First-principles data

[PBEsol] 4H-silicon carbide, indium substitutional on carbon, 4H polytype, hexagonal carbon site, q = +2, 3 unpaired spins (remark: its small supercell probably lowers the symmetry; from a small supercell, whose images affect the defect strongly): on-site force constant of In (softest direction) = 15.7 eV/Å², on-site force constant of In (intermediate direction) = 15.8 eV/Å², on-site force constant of In (stiffest direction) = 15.8 eV/Å²
[r²SCAN] β-silicon nitride, indium substitutional on silicon, charge state -1: on-site force constant of In (softest direction) = 21.0 eV/Å², on-site force constant of In (intermediate direction) = 24.3 eV/Å², on-site force constant of In (stiffest direction) = 29.5 eV/Å²
[HSE06] MgO in Fm-3m, In on Mg's site, charge +1: on-site force constant of In (in any direction) = 22.8 eV/Å²